Calculated properties

Calculations on the 13 non-hydroxyl O atoms (those within 4 Å of the defect) at interstitial H (charge +1; as a hydroxyl; nearest metals Ga at 2.4 Å, Ga at 2.4 Å, Ga at 2.8 Å, Ga at 3.0 Å and Ga at 3.3 Å) in Ga2O3 in the amorphous state with r2SCAN (remark: not checked against measurements; a learned potential made the glass; without the cell's charged background, about 0.2 eV higher per unit of positive charge) yield an average initial-state O 1s BE shift vs. the same atoms in the defect-free cell of 0.15 eV.
Calculations on a Si atom (in SiH3; bonded to 3 H, and to N of the surface) of reacted Si2H6 (split into SiH2 (on N and Si), H (on Si) and SiH3 (on N and Si)) on bare β-Si3N4(0001) (coverage 0.67 per nm²) with PBEsol ΔSCF on r2SCAN+rVV10 geometries (remark: its lab check passed, but had no case like this; the surface is metastable, as it has a lower form; other products may be lower) yield a Si 2p3/2 core ionization energy (relative to the vacuum level of the surface with no adsorbate, calibrated using one experimental peak) of 107.28 eV and a ΔEB(Si 2p3/2) relative to the substrate line of 0.55 eV.
Calculations on a surface Hf atom (bonded to 6 O, and to F of the adsorbate; 1.6 Å below the adsorbate-free surface's top heavy atom) beside reacted F2 (split into F (on N) and F (on Hf)) on aminated m-HfO2(001) (3.8 μ-NH2 nm⁻², 3.8 μ-OH nm⁻²) (θ = 0.95 nm⁻²) with HSE06 ΔSCF on r2SCAN+rVV10 geometries (remark: its lab check passed, but had no case like this; the surface is metastable, as it has a lower form; its calibration, in a metal, may not carry over; other products may be lower; less sure for a transition metal in a compound) yield a Hf 4f7/2 core ionization energy (relative to the vacuum level of the surface with no adsorbate, calibrated using one experimental peak) of 21.00 eV.
Calculations on yttrium segregated at the Mo(110)∥TiN(001) coincidence interface (Mo-site substitutional solute 3.2 Å off the interface plane, 1 solute per 0.84 nm², 12:10 surface-cell ratio, 26.2° in-plane rotation, TiN under -1.9% and -4.1% strain) with r2SCAN (remark: not checked against measurements; an idealized interface, with no sites tried inside the TiN) yield a ΔE_seg (bulk Mo substitutional reference, negative = exothermic segregation) of -1.47 eV.
With r2SCAN+rVV10, we obtain for polar Pca2₁ ZrO2 with cation-site fractions of 6.25% La and 3.12% Mo (fully relaxed at zero stress, one Zr29La2MoO64 special quasirandom structure, uniform switching path that exchanges the polar and spacer layers) an anion switching displacement relative to the cations (mean) of 0.560 angstrom and an anion effective charge Z_eff averaged over its displacement of -1.97 e.
Calculations on an added Al atom (bonded to 4 N at 1.77 to 2.05 Å; 1.4 Å into the amorphous Si3N4 from the interface) at a Si dangling bond (backed by three N) with Al in place of the Si (charge +2; 1.4 Å into the amorphous Si3N4 from the interface) in a stack of layer of SiO2 on top of Si3N4 with HSE06 ΔSCF (remark: atoms' shifts narrowly missed their lab check; one small model of the interface; atoms move off their sites) yield a XPS binding energy of Al 2p from the valence-band edge of amorphous Si3N4, with single-line calibration to experiment of 75.07 eV.
Calculations on hexagonal Hf (space group P63/mmc) (tensile loading in the [10-10] direction, uniaxial stress state) with r2SCAN yield an ε_trans (⊥ load, ⊥ [-12-10]) at ε_axial = +1% of -0.3 %, an ε_trans (⊥ load, ⊥ [-12-10]) at ε_axial = +2.5% of -0.6 % and an ε_trans (⊥ load, ⊥ [-12-10]) at ε_axial = +5% of -1.4 %.
With harmonic transition-state theory on optB88-vdW//rev-vdW-DF2, we obtain for the Co(CH2CHCH2)(CO)3* + H* → Co(CO)3* + CH3CHCH2* step on Si-terminated CoSi2(111) bearing a H precoverage of 8.1 atoms per nm² (in-plane cell area 1.49 nm²) (remark: the same calculation in rev-vdW-DF2 missed its lab check on clean surfaces' barriers; the layer has a lower arrangement that the search missed; the barrier may be far too high, as the path may not begin at the reactant's lowest pose; only an estimate, as no saddle converged; may be too fast, as any rise to the separated fragments isn't counted) a log10 of the forward rate constant in s⁻¹ at 200 °C, per site at unit coverages of -8.2, a log10 of the forward rate constant in s⁻¹ at 300 °C, per site at unit coverages of -4.4 and a log10 of the forward rate constant in s⁻¹ at 400 °C, per site at unit coverages of -1.8.
With HSE06, we obtain for the (Mg_C–O_C) defect complex in cubic C (space group Fd-3m) (charge +2, spin 1, about C3v symmetry, nucleus: C with 4 C at 1.53 to 1.55 Å, 2.33 Å from the atom with the most spin, mean of 6 alike) a ¹³C hyperfine A-tensor eigenvalue closest to zero of 8.31 MHz, a ¹³C hyperfine tensor eigenvalue with the second-largest absolute value of 8.45 MHz, a ¹³C hyperfine principal value Azz (largest in magnitude) of 16.1 MHz and a core-polarization contribution to the ¹³C isotropic hyperfine coupling constant of -2.48 MHz.
Calculations on the reaction P-O + CH3OH → P-OCH3 + H-O of one molecule with one P-O bond in BPSG with an atomic ratio B:P:Si = 3:2:14 (modeled as Si28B6P4O75) (single site picked for low TS energy, d(P–O) = 1.58 Å, attacked P coordination 4 O, leaving O coordination 1 P + 1 Si, ∠P–O–Si = 137°) with PBE0-D3(BJ) on r2SCAN+rVV10 geometries (remark: the glass is a bond-switching model) yield a calculated gamma-point energy gap of the simulation cell before exposure to the molecule of 7.73 eV, a calculated Γ-point band gap of the supercell in the pre-reaction complex of 7.18 eV and a calculated cell bandgap at the Γ point after the reaction of 7.80 eV.
Calculations on an O atom (bonded to 3 In; 3.13 Å from the defect) at an O vacancy with one H 3.1 Å away (charge -1; as H on metal; the missing O was bonded to 3 In; the metals nearest to the vacant site are In at 1.5 Å, In at 2.1 Å, In at 2.4 Å, Zn at 2.4 Å and In at 3.6 Å) in amorphous indium zinc oxide with an atomic In:Zn ratio of 2:1 with HSE06 on r2SCAN geometries (remark: such values missed their lab check; a learned potential made the glass; it may ionize in a larger cell; metals trap two of the electrons, and in HSE06 such forms are almost never as stable as charge +1; includes a lasting rearrangement of the glass) yield a ¹⁷O quadrupolar coupling constant C_Q of -5.17 MHz.
Calculations on IrCl adsorbed on Al/Ir-terminated IrAl(110) precovered with 4.9 I per nm² (1.02 nm² cell) with rev-vdW-DF2 yield a q_Bader(ads) of -1.24 e, a change in work function due to adsorption of 0.09 eV and a largest harmonic frequency of the adsorbed species of 303 cm^-1.
With TASK, we obtain for interstitial O near the interface of amorphous HfO2 on amorphous In2O3 (2.5 Å into the amorphous HfO2 from interface 1, bonded to 2 Hf + 1 O at charge +2, bonded to 3 Hf at charge -2) (remark: one site in one model; includes a wider rearrangement of the stack; the defect moves or rebonds away from this site; not converged with the cell's size; its depth differs with its charge; the same calculation in HSE06 missed its lab check) an effective correlation energy U (negative for negative-U behavior), charge state -1 of -1.17 eV.
With PBEsol, we obtain for Ti/Al(100), single adatom at a close-packed step (remark: the same calculation in r2SCAN+rVV10 missed its lab check on barriers; the adatom is metastable, as it's lower once it enters or rearranges the surface; it may sink or react before it hops) a hopping activation energy on the upper side of the step, on the terrace of 0.117 eV, a step-edge diffusion barrier (hopping along the step's foot) of 0.234 eV, a step-edge crossing barrier for a downward hop, referenced to the adatom at the upper edge of 1.496 eV, an additional step-edge barrier for hopping down, taken as descent saddle energy minus terrace saddle energy of 1.254 eV, an activation energy for step descent via the exchange mechanism, starting at the upper edge of 0.070 eV and an additional step-edge barrier for exchange descent, taken as descent saddle energy minus terrace saddle energy of -0.172 eV.
With PBEsol on rescaled r2SCAN geometries, we obtain for the S_i defect in cubic TiC (space group Fm-3m) (S on the C site with the host atom pushed off it, p(H2S) = p(H2) = 1 bar, assuming no compound formation) (remark: not checked against measurements; the lowest interstitial has a host atom off its site, which may take a high barrier to reach; in the undisturbed crystal it would dissolve less, bind to vacancies much more strongly and perhaps move faster) a log₁₀ ceq (dissolved S atoms per host atom, T = 100 °C) of -40.5, a log₁₀ ceq (dissolved S atoms per host atom, T = 400 °C) of -23.3 and a log₁₀ ceq (dissolved S atoms per host atom, T = 800 °C) of -15.2.
With r2SCAN+rVV10, we obtain for the etch step (*Ge)GeBr3 + Br2(g) → *GeBr + GeBr4(g) (Br2 breaking the last Ge-Ge back bond; once the site has reacted with 2 HBr) on (111) surface of germanium with one H atop every top-layer Ge atom (surface area of 1.25 nm² per cell) a ZPE contribution to the adsorption energy of the unreacted adsorbed state of 0.01 eV and a ΔE_ZPE for the reaction, from isolated reactants to isolated products of 0.01 eV.
Calculations on Si-Br cleavage in Si(SiH3)3-Br by F⁻ (halogen-etched Si cluster model, aqueous) (6 extra explicit H2O, [etchant] = 1 M, associative pathway) with r2SCAN-D4/SMD//B3LYP-D4 (remark: this method missed its lab check; the change with temperature is unreliable; rough, as its top isn't a saddle) yield a base-10 logarithm of the per-bond Eyring rate in s⁻¹ at 80 °C and an etchant concentration of 1 mol L⁻¹ of 7.6.
With LC-ωPBE-D3(BJ)/SMD//B3LYP-D4, we obtain for the reaction in which the F⁻ anion, accompanied by the NH4⁺ cation, splits the Si–C bond of Si(OH)F2–CH3 (a cluster model of a low-dielectric-constant organosilicate) in water (associative reaction path, 1 M etchant as a preformed complex, 3 added explicit waters) (remark: this method missed its lab check) an Int3 adduct free energy vs. free reactants (25 °C) of 62.8 kJ mol⁻¹, a Gibbs energy of the fourth transition state relative to the separated reactants (Si-C breaks and H transfer, 25 °C) of 154.4 kJ/mol and a ΔG of the product complex vs. separated reactants (25 °C) of -87.5 kJ mol⁻¹.
With HSE06, we obtain for N on O's site next to a vacancy of Al in theta-Al2O3 (space group C2/m) (charge -1, spin 1/2, on the Al site with 4 O at a mean 1.77 Å and the O site with 3 Al at a mean 1.79 Å, about C1 symmetry, nucleus: O with 4 Al at 1.78 to 2.03 Å, 2.89 Å from the atom with the most spin) (remark: this charge is never the stable one) an isotropic ¹⁷O hyperfine constant A_iso of -4.51 MHz, a uniaxial hyperfine constant b of the oxygen-17 nucleus (A∥ = a + 2b) of -1.68 MHz, a ¹⁷O quadrupolar coupling constant CQ of -1.13 MHz, an EFG asymmetry parameter η of 0.41, a site spin magnetisation (Voronoi-cell integration) of 0.009 electrons and a site-projected net spin of s character (PAW sphere) of 0.001 electrons.
Calculations on the (Be_Ga–Mn_Ga) defect complex in GaN (charge -1, spin 2, about Cs symmetry, nucleus: Ga with 4 N at 1.93 to 1.97 Å, 3.13 Å from the atom with the most spin, mean of 2 alike) with HSE06 (remark: the isotropic part lacks core polarization) yield a smallest-magnitude principal value of the ⁶⁹Ga hyperfine tensor of 14.4 MHz, a ⁶⁹Ga principal hyperfine coupling constant (second largest in magnitude) of 15.4 MHz and a largest-magnitude principal value of the ⁶⁹Ga hyperfine tensor of 18.0 MHz.
Calculations on an ordered monolayer of the phosphonic acid C11H25O4P (R-PO(OH)2 → RPO3H* + ½ H2, R = 11-hydroxyundecyl) on bare Ir(111) surface (4.49 molecules/nm², 2 per cell) with BEEF-vdW on rev-vdW-DF2 geometries (remark: this kind of calculation missed its lab check; such changes were mostly too negative) yield a Φ_coated − Φ_uncoated of -2.84 eV.
With rev-vdW-DF2//r2SCAN+rVV10, we obtain for the reaction Cd* + 2 F* + H(Me2amd)(g) → Cd vacancy + CdF(Me2amd)(g) + HF(g) (Me2amd = N,N'-dimethylacetamidinate) at a top Cd atom (originally bonded to 7 F) on CdF2(111) (1.50 nm² cell) (remark: r2SCAN+rVV10 missed its lab check on which materials etch) an overall reaction energy per removed atom of 3.68 eV.
With RPBE, we obtain for C GB diffusion in bcc W (along the Σ3(111)[1-10] STGB) (remark: the same calculation in r2SCAN missed its lab check) an E_seg relative to the most stable bulk W site (negative = bound) of -2.89 eV.
With LAK on r2SCAN geometries, we obtain for hexagonal GaN (P63mc) in which Sn substitutes for 1.39% of the N (dopant concentration 6.1×10²⁰ cm⁻³) (periodic dopants in charge state q = 0, undoped lattice parameters from r2SCAN, w/o SOC) (remark: not checked against measurements) an energy shift on doping of the lowest component of the split valence band maximum in the majority-spin channel of -0.057 eV, a share of the majority-spin VBM spectral weight carried by the lowest split level of 82 %, a ΔE on doping, 2nd-lowest split VBM level (majority spin) of 1.219 eV and a spectral weight of the second-lowest majority-spin level derived from the valence-band edge of 8 %.